Computed values

According to HSE, Bi₂C₃N₆ (R3̄c, no. 167) has a calculated least direct gap of 2.92 eV and a calculated band gap with spin-orbit coupling of 1.84 eV. According to r²SCANh, Mo₆La₃PbO₂₄ (P1, no. 1) has a magnetic moment of 0.00 μB/atom.